Simulation summary

HSE06 gives the S-Pt pair (S_Si–Pt_Si) in diamond cubic silicon [Fd3̄m] (charge -1, spin 1/2, about Cs symmetry, nucleus: Pt with 4 Si at 2.35 to 2.79 Å and 1 S at 2.40 Å, part of the defect and with the most spin) (remark: transition-metal guests' couplings missed their lab check; this charge is never the stable one; much of the isotropic part may be the PAW potential's error; the orbital term is left out, and may be large) an isotropic ¹⁹⁵Pt hyperfine coupling constant A_iso of -270 MHz.
r2SCAN on HSE06 geometries gives interstitial Pt in zinc-blende gallium arsenide (charge +1, spin 1/2, about C1 symmetry, nucleus: Pt with 3 As at 2.36 to 2.62 Å and 3 Ga at 2.43 to 2.73 Å, part of the defect, 2.36 Å from the atom with the most spin) (remark: transition-metal guests' couplings missed their lab check; much of the isotropic part may be the PAW potential's error; the orbital term is left out, and may be large; in a test radical the isotropic part was over 25% off the all-electron value) an isotropic ¹⁹⁵Pt hyperfine coupling constant A_iso of -334 MHz.